Computed values

Crystal, System, Functional, Remark, Mean ΔE_rxn from zero up to this coverage [eV], Mean ΔE_rxn from 0.7 nm⁻² up to this coverage [eV]
initially bare Si(111)-(2×2) adatom–rest-atom surface after adsorption of 2.0 HF per nm², "reaction HF(g) → HF(surface, split or whole), 1.53 nm² cell", r2SCAN+rVV10, "this method missed its lab check on metals; a rebuilt layer, which a real surface needn't reach", -3.22, -3.22